Simulation summary

Compound & Symmetry & Case & Functional & Result \\
\hline
CdHfF6 & Fm-3m & - & PBEsol & lowest optical phonon at the zone centre (negative if imaginary) 21.33 cm⁻¹ \\
NiAu₃ & P4/mmm & -3% equibiaxial strain in (001) & EAM (force field) & lowest optical phonon at the zone centre (negative if imaginary) 59.52 cm⁻¹ \\
LuHAt₂ & P6₃/mmc & - & r2SCAN+D3(BJ) & lowest optical phonon at the zone centre (negative if imaginary) 10.99 cm⁻¹ \\
BaZnSi & P6̄m2 & - & HSE12 & lowest optical phonon at the zone centre (negative if imaginary) 100.0 cm⁻¹ \\
SrCa2LaRh & P4/mmm & - & HSE06 & lowest optical phonon at the zone centre (negative if imaginary) 46.39 cm⁻¹ \\
Ga₂Al₄P₃N₃ & P3m1 & - & PET-MAD-S 1.6 (machine-learned potential) & lowest optical phonon at the zone centre (negative if imaginary) 62.49 cm⁻¹ \\
Sc₃VRu₄ & P4/mmm & - & PBEsol & lowest optical phonon at the zone centre (negative if imaginary) 69.95 cm⁻¹; resistivity from phonons at 300 K (in the basal plane) 6.611 μΩ cm; resistivity from phonons at 300 K (along c) 12.55 μΩ cm; electron-phonon coupling constant λ 0.208; electrons' mean free path at 300 K 16.16 nm \\
Zn₃S₂Se & Pmn2₁ & - & PBEsol & lowest optical phonon at the zone centre (negative if imaginary) 52.35 cm⁻¹; mean lattice thermal conductivity at 300 K 15.69 W/(m K); mean lattice thermal conductivity at 300 K with a single isotope of each element 16.38 W/(m K) \\
CsCl-type AuMg & - & (001) plane strained biaxially by +2.25%, remaining dimensions unchanged & HSE06 & lowest optical phonon at the zone centre (negative if imaginary) 175.2 cm⁻¹ \\
In₂Al₂NP₃ & Amm2 & -1.5% equibiaxial strain in (001) & GFN1-xTB (tight binding) & lowest optical phonon at the zone centre (negative if imaginary) 22.58 cm⁻¹ \\
Au₂AgIn₂Sn & P4̄m2 & -0.75% equibiaxial strain in (001) & PET-OMAD-S (machine-learned potential) & lowest optical phonon at the zone centre (negative if imaginary) 35.22 cm⁻¹ \\
rock-salt ScSe & Fm3̄m & -1% equibiaxial strain in (001) & HSE06 & lowest optical phonon at the zone centre (negative if imaginary) 241.0 cm⁻¹ \\